Simulation summary

[HISS] oxygen vacancy near the SiO2/Si(110) interface, interface 2, depth 0.6 Å into a-SiO2, 2 silicon neighbors (remark: one site in one model; one charge is only metastable; the same calculation in HSE06 missed its lab check): transition level above valence band of Si (+1/0) = -2.47 eV
[HSE06] O vacancy near the interface of HfO2/SiO2 on the Si(001) substrate, within the amorphous SiO2 layer adjoining the upper (001) silicon surface, at a distance of 2.2 Å from interface 1, 2 Si in the site's first shell (remark: one site in one model; one charge is only metastable; not converged with the cell's size; this method missed its lab check): transition level above valence band of Si (+2/+1) = -0.88 eV, transition level below conduction band of Si (+2/+1) = 2.01 eV, transition level above valence band of amorphous SiO2 (+2/+1) = 2.92 eV, transition level below conduction band of amorphous SiO2 (+2/+1) = 4.56 eV, transition level above valence band of amorphous HfO2 (+2/+1) = 2.31 eV, transition level below conduction band of amorphous HfO2 (+2/+1) = 3.24 eV